Computed values

Hf0.5Zr0.5O2 in the polar orthorhombic Pca2_1 structure with Al replacing 3.12% and Y replacing 3.12% of the cations, charge-balanced by vacancies on 1.56% of the O sites, stress-free, one quasi-random Hf15Zr15AlYO63 cell by HSE06 hybrid DFT (remark: not checked against measurements) => calculated band gap (counting any defect levels) 5.37 eV
Hf-substituted α-PbO2-type TiO2 (4 Hf_Ti per 8 f.u.), one quasi-random cell, stress-free, space group P1 by HSE06 on r2SCAN+rVV10 geometries (remark: not checked against measurements; the α-PbO2-type cell's phonons weren't tested) => calculated band gap 4.68 eV
Ca:Hf0.5Zr0.5O2 in the antipolar Pbca phase, 9.38 cation% Ca, with compensating V_O on 4.69% of O sites, stress-free, one quasi-random Zr15Hf14Ca3O61 cell by DFT (PBEsol) (remark: not checked against measurements) => calculated band gap (counting any defect levels) 3.75 eV
rock salt GaN with Mg on 16.7% of the cation sites and Nb on 8.33% of the cation sites, stress-free, one quasi-random Ga36Mg8Nb4N48 cell by HSE06 on r2SCAN+rVV10 geometries (remark: this method missed its lab check) => calculated band gap (counting any defect levels) 2.54 eV
monoclinic (P21/c) ZrO2 with Si on 6.25% of the cation sites, clamped to the polar phase's (111) plane at +2% biaxial strain, in its own lowest orientation, one quasi-random Zr30Si2O64 cell by HSE06 on r2SCAN+rVV10 geometries (remark: not checked against measurements) => calculated band gap (counting any defect levels) 5.29 eV
Si-substituted wurtzite AlN (cation-site fraction 6.25%) with compensating cation vacancies (cation-site fraction 2.08%), (0001) film at -2% biaxial strain, one quasi-random Al44Si3N48 cell by HSE06 on r2SCAN+rVV10 geometries (remark: this method missed its lab check) => calculated band gap (counting any defect levels) 4.13 eV
layered hexagonal (held flat) AlN with Ca on 4.17% of the cation sites and Si on 4.17% of the cation sites, stress-free, one quasi-random Al44Ca2Si2N48 cell by HSE06 on r2SCAN+rVV10 geometries (remark: this method missed its lab check) => calculated band gap (counting any defect levels) 4.36 eV
antiparallel bilayer of GaS on H-MoTe2 in AbA CbbC stacking, sites lettered from the bottom, anions in capitals, strained to a common lattice by r2SCAN+rVV10 (remark: not checked against measurements) => calculated band gap 1.13 eV
wurtzite Al0.75Sc0.25N with Ga on 8.33% of the cation sites, (0001) film at 0% biaxial strain, one quasi-random Al32Sc12Ga4N48 cell by DFT (PBEsol) (remark: the same calculation in HSE06 missed its lab check) => calculated band gap (counting any defect levels) 3.46 eV
cerium-doped ZrO2 in the polar Pca2_1 phase, Ce on 6.25% of cation sites, clamped to the polar phase's (001) plane at -2% biaxial strain, in its own lowest orientation, one quasi-random Zr30Ce2O64 cell by DFT (PBEsol) (remark: not checked against measurements) => calculated band gap (counting any defect levels) 2.11 eV
monoclinic ZrO2, space group P21/c, doped with neodymium (12.5% of cation sites) and containing 3.12% compensating oxygen vacancies, stress-free, one quasi-random Zr28Nd4O62 cell by HSE06 hybrid DFT (remark: not checked against measurements; 4f levels left out) => calculated band gap (counting any defect levels) 5.17 eV
wurtzite Al0.83Sc0.17N with Gd on 12.5% of the cation sites, stress-free, one quasi-random Al34Sc8Gd6N48 cell by HSE06 on r2SCAN+rVV10 geometries (remark: this method missed its lab check; 4f levels left out) => calculated band gap (counting any defect levels) 4.29 eV
monoclinic HfO2, space group P21/c, doped with lanthanum (6.25% of cation sites) and containing 1.56% compensating oxygen vacancies, clamped to the polar phase's (111) plane at -3% biaxial strain, in its own lowest orientation, one quasi-random Hf30La2O63 cell by HSE06 on r2SCAN+rVV10 geometries (remark: not checked against measurements) => calculated band gap (counting any defect levels) 4.95 eV
tetragonal (P42/nmc) Hf0.5Zr0.5O2 with Ca on 3.12% of the cation sites and compensating vacancies on 1.56% of the O sites, clamped to the polar phase's (001) plane at 0% biaxial strain, in its own lowest orientation, one quasi-random Zr16Hf15CaO63 cell by r2SCAN meta-GGA (remark: not checked against measurements) => calculated band gap (counting any defect levels) 4.47 eV
anatase TiO2:Y,Li (1 Y replacing Ti, 1 interstitial Li, 8-formula-unit cell), lowest arrangement found, stress-free, space group P1 by DD-PBE0 on r2SCAN+rVV10 geometries (remark: not checked against measurements; functionals give different space groups) => calculated band gap 3.32 eV
180-degree domain wall lying in (110) in ferroelectric Pca21 ZrO2, with the tetragonal pattern kept and the polar layers in register by HSE06 on r2SCAN+rVV10 geometries (remark: not checked against measurements) => calculated band gap (of a single domain, on the supercell's k-mesh) 5.57 eV, calculated band gap (with the walls, on the supercell's k-mesh) 5.58 eV, valence band edge relative to a single domain's 0.01 eV, conduction band edge relative to a single domain's 0.02 eV